First-principles data

Compound & Space group & System & Theory & Remark & Surface energy [J/m²] \\
\hline
alpha-lanthanum sulfide & - & (101) surface & r2SCAN & - & 0.70 \\
tetragonal Cu$_{2}$AlBO$_{4}$ & #82 & (100) surface & r2SCAN & - & 0.94 \\
monoclinic cadmium zinc telluride (Cd$_{2}$ZnTe$_{3}$) & #9 & (010) surface & r2SCAN & - & 0.28 \\
PtSiSb & Pbca & (010) surface & r2SCAN & - & 1.30 \\
tetragonal silver indium sulfide (AgInS$_{2}$) & #115 & (001) surface & r2SCAN+rVV10 & may be polar & 1.23 \\
rhombohedral CuGeAsTe & #160 & (01-12) surface & r2SCAN & - & 0.33 \\
HfGe2 & Cmcm & (001) surface & r2SCAN+rVV10 & - & 1.38 \\
β-NaFeO2-type magnesium silicon nitride & - & (110) surface & r2SCAN & - & 2.15 \\
cubic Nb$_{6}$PdPt intermetallic & #200 & (312) surface & r2SCAN & - & 2.55 \\
tetragonal Ho$_{5}$Tl$_{3}$ intermetallic & #140 & (114) surface & r2SCAN & - & 1.13 \\
monoclinic scandium hafnium sulfide (ScHf$_{3}$S$_{6}$) & #12 & (001) surface & PBEsol & - & 0.60 \\
tetragonal Ba$_{2}$MgAl$_{7}$ intermetallic & #115 & (111) surface & r2SCAN+rVV10 & - & 1.01 \\